We ran PBE on tetragonal intermetallic MoCrNi2 in P4/mmm, #123 (remark: doubtful) and found that its volumetric mass density is 9.012 g/cm³, its ⟨dNN⟩ is 2.520 Å, its unit-cell parameter a is 2.552 Å, its lattice parameter c is 7.509 Å and its average distance from the Cr site to its 12 nearest neighbors is 2.523 Å. When Ba2ZrSnO6 in P4/mmm (at 8 GPa, started as Amm2) is calculated with PBEsol, the volumetric mass density is 7.060 g/cm³, the ⟨dNN⟩ is 2.206 Å and the minimum Sn–neighbor distance d_min is 2.029 Å. We ran PBE on monoclinic MgSn3O4 (magnesium tin oxide) in Pm, #6 (at p = 2 GPa) and found that its volumetric mass density is 4.963 g/cm³, its ⟨dNN⟩ is 2.053 Å and its average distance from the Sn site to its 4 nearest neighbors is 2.400 Å. When cubic HfSrO3 is calculated with PBEsol, the volumetric mass density is 7.536 g/cm³, the ⟨dNN⟩ is 2.223 Å, the unit-cell parameter a is 4.106 Å and the minimum Hf–neighbor distance d_min is 2.053 Å. Experiment gives HfSrO3 (Pm-3m) a = 4.08 Å (E2_1 (perovskite type)). Experiment gives HfSrO3 (orthorhombic perovskite, Pnma) a density of 7.6 g/cm³. When tetragonal WN (tungsten nitride) in I4/mmm, #139 is calculated with PBE+D3(BJ), the volumetric mass density is 13.98 g/cm³, the ⟨dNN⟩ is 2.083 Å, the unit-cell parameter a is 2.825 Å, the lattice parameter c is 11.78 Å and the average distance from the W site to its 4 nearest neighbors is 2.083 Å. In experiments on WN (phase not stated), the density is 15940 kg/m³. We ran PBE on tetragonal Pb2MgF6 (lead magnesium fluoride) in I4/mmm, #139 and found that its volumetric mass density is 7.186 g/cm³, its ⟨dNN⟩ is 2.221 Å, its unit-cell parameter a is 3.955 Å, its lattice parameter c is 16.33 Å and its average distance from the Mg site to its 6 nearest neighbors is 1.985 Å. We ran r2SCAN on rhombohedral NaTaO3 (sodium tantalum oxide) in R3c, #161 and found that its volumetric mass density is 7.070 g/cm³, its ⟨dNN⟩ is 2.027 Å, its unit-cell parameter a is 5.486 Å, its lattice parameter c is 13.62 Å and its average distance from the Na site to its 6 nearest neighbors is 2.508 Å. In the lab, NaTaO3 (perovskite type, Pnma) shows a density of 7.119 g/cm³ (X-ray cell volume). We ran rev-vdW-DF2 on CaSiN2 in P-6m2 and found that its volumetric mass density is 2.109 g/cm³, its ⟨dNN⟩ is 2.027 Å, its unit-cell parameter a is 3.512 Å, its lattice parameter c is 7.092 Å and its average distance from the Ca site to its 3 nearest neighbors is 2.027 Å.